Calculated properties

Ge3P4 in P-43m by DFT (PBEsol) -> min. optical phonon freq. at Γ (imag. as negative) 96.80 cm⁻¹
H2HgNCl in Pmma, -1% uniaxial strain along [010] by DFT-LDA -> min. optical phonon freq. at Γ (imag. as negative) 44.94 cm⁻¹
NiCu3Ag2 in P-3m1, +2% uniaxial strain along [0001] by PET-OMAD-S (machine-learned potential) -> min. optical phonon freq. at Γ (imag. as negative) 45.83 cm⁻¹
LuAl2Si2 in P-3m1, -0.8% biaxial strain in the (0001) plane by DFT (PBEsol) -> min. optical phonon freq. at Γ (imag. as negative) 159.3 cm⁻¹
Sc4AsSe3 in Cmmm, +3% biaxial strain in the (001) plane by r2SCAN meta-GGA -> min. optical phonon freq. at Γ (imag. as negative) 87.23 cm⁻¹
HfPd2Cu in I4/mmm by DFT (PBEsol) -> min. optical phonon freq. at Γ (imag. as negative) 139.1 cm⁻¹
MnFeCoSn in Pmmm by HSE06 hybrid DFT (remark: doubtful: it relaxed to a cell whose proportions differ from the given one's by over 8%) -> min. optical phonon freq. at Γ (imag. as negative) 127.1 cm⁻¹
Mg2Sn2P3As in C2, +2.25% biaxial strain in the (001) plane by DFT (PBEsol) -> min. optical phonon freq. at Γ (imag. as negative) 74.60 cm⁻¹
AlB2-type VB2, +1.5% uniaxial strain along [0001] by N12 -> min. optical phonon freq. at Γ (imag. as negative) 488.9 cm⁻¹
BiSeBr in P21/m by DFT-LDA -> min. optical phonon freq. at Γ (imag. as negative) 29.04 cm⁻¹
Mo3Ta2NbC6 in P-3m1 by PET-OMAD-S (machine-learned potential) -> min. optical phonon freq. at Γ (imag. as negative) -69.53 cm⁻¹
Ta5Pt in Cmmm by EAM (force field) -> min. optical phonon freq. at Γ (imag. as negative) 69.09 cm⁻¹